Simulation summary

At the PBEsol level, Sn2BO3Br (P321) shows a hole eff. mass (directional harmonic avg.) of 0.977 m_0, a Voigt–Reuss–Hill shear modulus of 17.04 GPa, a Young's modulus E in the Hill approximation of 44.34 GPa, an elastic stiffness coefficient c11 of 82.79 GPa and an elastic stiffness coefficient c12 of 49.97 GPa.
According to LDA, Ga4PAs2Sb (P-4m2) has a hole eff. mass (directional harmonic avg.) of 0.075 m_0, a Voigt–Reuss–Hill shear modulus of 42.44 GPa, a Young's modulus E in the Hill approximation of 106.9 GPa, an elastic stiffness coefficient c11 of 139.6 GPa and an elastic stiffness coefficient c12 of 28.99 GPa.
At the r²SCAN level, InAlBAs3 (Pmn21) shows a hole eff. mass (directional harmonic avg.) of 0.156 m_0.
At the AM05 level, Sr2GaNbO6 (I4/m) (remark: doubtful) shows a hole eff. mass (directional harmonic avg.) of 1.436 m_0.
According to r²SCAN, Rb2Ag2ThS4 (C2/m) (remark: doubtful) has a hole eff. mass (directional harmonic avg.) of 0.952 m_0.
At the LDA level, ScInN2 (I41/amd) shows a hole eff. mass (directional harmonic avg.) of 0.513 m_0.
According to PBEsol, YLuPdZnO6 (R3) has a hole eff. mass (directional harmonic avg.) of 1.594 m_0, a Voigt–Reuss–Hill shear modulus of 43.93 GPa, a Young's modulus E in the Hill approximation of 117.3 GPa, a highest phonon frequency at q = 0 for the cell used in the calculation of 623.1 cm⁻¹, a ΔH_mix relative to Y2PdZnO6 (R-3) and Lu2PdZnO6 (R-3) of 0.805 meV per atom and an isotropic Poisson ratio (VRH) of 0.335.
At the r²SCAN level, HgBeZnTe3 (P3m1) shows a hole eff. mass (directional harmonic avg.) of 0.229 m_0.
According to rVV10, Sn4F4I3Br (Cm) has a hole eff. mass (directional harmonic avg.) of 0.854 m_0.
According to GAM, CsKSb2SSe3 (P1) (remark: doubtful) has a hole eff. mass (directional harmonic avg.) of 4.544 m_0.
According to vdW-DF-cx, Cd2YPO6 (R-3) has a hole eff. mass (directional harmonic avg.) of 3.242 m_0.
According to TPSS, RuAsP (Pmn21) has a hole eff. mass (directional harmonic avg.) of 0.305 m_0.
At the OFR2 level, Al3BN2P2 (P-4m2) (remark: doubtful) shows a hole eff. mass (directional harmonic avg.) of 0.458 m_0.
According to MN12-L, BaMgS2O8 (R-3) has a hole eff. mass (directional harmonic avg.) of 2.876 m_0.
At the PBEsol level, Mg3ZnS2SeTe (Pm) shows a hole eff. mass (directional harmonic avg.) of 0.387 m_0, a Voigt–Reuss–Hill shear modulus of 16.67 GPa, a Young's modulus E in the Hill approximation of 45.18 GPa, a highest phonon frequency at q = 0 for the cell used in the calculation of 334.9 cm⁻¹, a ΔH_mix relative to Zn4S2SeTe (Pm) and Mg4S2SeTe (Pm) of -18.95 meV per atom and an isotropic Poisson ratio (VRH) of 0.355.
At the PBEsol level, RbK2H2F (I4/mmm) shows a hole eff. mass (directional harmonic avg.) of 1.316 m_0, a Voigt–Reuss–Hill shear modulus of 12.34 GPa, a Young's modulus E in the Hill approximation of 30.42 GPa, an elastic stiffness coefficient c11 of 35.37 GPa and an elastic stiffness coefficient c12 of 14.63 GPa.
At the PBEsol level, BeMn3Te4 (Cm) shows a hole eff. mass (directional harmonic avg.) of 1.256 m_0, a Voigt–Reuss–Hill shear modulus of 12.90 GPa, a Young's modulus E in the Hill approximation of 35.13 GPa, a largest atomic spin magnetic moment of 4.091 Bohr magnetons, an isotropic Poisson ratio (VRH) of 0.362 and a polycrystalline longitudinal sound velocity of 3.360 km/s.
At the PBEsol level, HgZn2S3 (R3m) shows a hole eff. mass (directional harmonic avg.) of 0.299 m_0, a Voigt–Reuss–Hill shear modulus of 25.39 GPa, a Young's modulus E in the Hill approximation of 68.02 GPa, an elastic stiffness coefficient c11 of 100.8 GPa and an elastic stiffness coefficient c12 of 52.38 GPa.
At the PBEsol level, SrCa2Te3 (P-3m1) shows a hole eff. mass (directional harmonic avg.) of 0.309 m_0, a Voigt–Reuss–Hill shear modulus of 23.93 GPa, a Young's modulus E in the Hill approximation of 59.54 GPa, an elastic stiffness coefficient c11 of 68.62 GPa and an elastic stiffness coefficient c12 of 20.22 GPa.
At the r²SCAN level, CsVOBr3Cl (P1) (remark: doubtful) shows a hole eff. mass (directional harmonic avg.) of 2.451 m_0.
At the optB88-vdW level, SrS3 (strontium trisulfide) (P-421m) shows a hole eff. mass (directional harmonic avg.) of 1.196 m_0.
At the LDA level, ordered Hg0.4Zn0.6S (R3m) shows a hole eff. mass (directional harmonic avg.) of 0.221 m_0, a Voigt–Reuss–Hill shear modulus of 25.44 GPa, a Young's modulus E in the Hill approximation of 68.58 GPa, an elastic stiffness coefficient c11 of 104.3 GPa and an elastic stiffness coefficient c12 of 57.12 GPa.
According to PBEsol+D3(BJ), KNa2As (Fm-3m) has a hole eff. mass (directional harmonic avg.) of 0.238 m_0, a Voigt–Reuss–Hill shear modulus of 19.56 GPa, a Young's modulus E in the Hill approximation of 46.84 GPa, an elastic stiffness coefficient c11 of 44.93 GPa and an elastic stiffness coefficient c12 of 16.24 GPa.
According to mTASK, CaCdZn2Te4 (P-4m2) has a hole eff. mass (directional harmonic avg.) of 0.744 m_0.
According to optPBE-vdW, GeBiSe3 (P-31m) has a hole eff. mass (directional harmonic avg.) of 0.304 m_0.
At the PBEsol+D3(BJ) level, Cs2MgCdAs2 (P-4m2) shows a hole eff. mass (directional harmonic avg.) of 0.476 m_0.
According to SCAN+rVV10, Sn6Si5Ge (Cm) has a hole eff. mass (directional harmonic avg.) of 0.071 m_0.
According to rMGGAC, BaZnSi2N4 (I-4) has a hole eff. mass (directional harmonic avg.) of 1.452 m_0.
At the vdW-DF3-opt1 level, PbGaAlS4 (P4/nbm) shows a hole eff. mass (directional harmonic avg.) of 0.426 m_0.
At the rev-vdW-DF2 level, Li2Bi2O2SSe (P4mm) (remark: doubtful) shows a hole eff. mass (directional harmonic avg.) of 0.781 m_0.
According to PBEsol, BaMgAsBr (P4/nmm) has a hole eff. mass (directional harmonic avg.) of 0.995 m_0, a Voigt–Reuss–Hill shear modulus of 17.95 GPa, a Young's modulus E in the Hill approximation of 45.87 GPa, an elastic stiffness coefficient c11 of 61.92 GPa and an elastic stiffness coefficient c12 of 25.18 GPa.
According to r²SCAN, Zr3Mn3Co3SiGe2 (Imm2) has a hole eff. mass (directional harmonic avg.) of 0.466 m_0, a highest phonon frequency at q = 0 for the cell used in the calculation of 323.9 cm⁻¹ and a ΔH_mix relative to ZrMnCoGe (F-43m) and ZrMnCoSi (F-43m) of -0.316 meV per atom.